formula, space group, functional, states at the Fermi level [per eV per atom]
Sr3Ni3Ga4, R3m, DFT-r2SCAN, 0.25